First-principles data

- α-AlF3(01-12) at the hexacoordinated surface site, reaction Al* + 3 F* + 2 PEt3(g) → Al vacancy + AlF3(PEt3)2(g) at a top Al atom (originally bonded to 6 F), periodic surface cell, 1.92 nm² in area: r2SCAN+rVV10 (remark: not checked against measurements) net reaction energy per atom removed 3.29 eV